DFT results

TiN(100) (clean surface), reaction [C2H6N]* + RuCpEt(CO)2 → [C2H6N]Ru(C5H5)Et(CO)* + CO (RuCpEt(CO)2 = dicarbonyl(cyclopentadienyl)(ethyl)ruthenium) at a full inhibitor layer of bis(dimethylamino)dimethylsilane (bound by SiMe2(NMe2)2 → SiC4H12N* + C2H6N*; 1.1 per nm²), A = 1.78 nm² per cell by optB88-vdW//r2SCAN+rVV10 (remark: not checked against measurements) => final-state energy with products adsorbed, relative to reactants at infinite separation -0.06 eV, overall reaction energy, separated reactants to separated products 0.84 eV
HfO2 (amorphous, 6.7 surface F per nm²), reaction MoO2Cl2 → MoO2Cl* + Cl*, A = 1.19 nm² per cell by optB88-vdW//r2SCAN+rVV10 (remark: not checked against measurements; one patch of a glass that a learned potential made; the slab has a lower form) => final-state energy with products adsorbed, relative to reactants at infinite separation -1.38 eV
amorphous SiO2 surface bearing 4.1 OH groups per nm², reaction O-H* + MoCl5 → O-MoCl4* + HCl at a full inhibitor layer of benzoic acid (bound by PhCOOH + OH* → C7H5O2* + H2O; 3.4 per nm²), A = 1.45 nm² per cell by HSE06-D3(BJ)//r2SCAN+rVV10 (remark: not checked against measurements; one patch of a glass that a learned potential made; the slab has a lower form) => final-state energy with products adsorbed, relative to reactants at infinite separation 0.52 eV, overall reaction energy, separated reactants to separated products 0.92 eV
clean Cu(111), reaction Al(iBu)3 → Al(iBu)2* + iBu* (Al(iBu)3 = triisobutylaluminium), A = 1.48 nm² per cell by optB88-vdW//r2SCAN+rVV10 (remark: not checked against measurements) => final-state energy with products adsorbed, relative to reactants at infinite separation -1.46 eV
bare Ru(0001), reaction Ru(tmm)(CO)3 → C7H5O3Ru* + H* (by C-H scission; Ru(tmm)(CO)3 = tricarbonyl(trimethylenemethane)ruthenium) at a full inhibitor layer of benzenethiol (bound by PhSH → C6H5S* + ½ H2; 1.9 per nm²), 1.57 nm² cell by rev-vdW-DF2//r2SCAN+rVV10 (remark: not checked against measurements; the inhibitors move aside, over an unknown barrier) => final-state energy with products adsorbed, relative to reactants at infinite separation -0.15 eV